crystal, space group, case, functional, result
SnSiC2, P63mc, -0.75% uniaxial strain along [11-20], DFT-PBEsol, unit-cell parameter a 3.319 Å; c-axis lattice parameter 10.93 Å; ρ 5.464 g/cm^3; average nearest-neighbour interatomic distance 1.948 Å; minimum distance from Sn to its nearest neighbors 2.092 Å; longest Sn bond length in the first coordination shell 2.194 Å
WZr2Hf2C5, "R-3m, no. 166", "+1% biaxial strain in the (0001) plane, other dimensions held", DFT-PBE, density of states N(E) averaged over approximately EF ± 0.2 eV 0.228 states/eV per atom
scandium sesquioxide, "R3m, no. 160", -, rigid-ion Morse (force field), lowest Γ-point phonon frequency excluding acoustic modes (imaginary reported as negative) 162.5 cm-1
NaSr2SiI, P4mm, +2.25% shear strain between [100] and [001], DFT-HSE06, calculated lowest direct bandgap 0.303 eV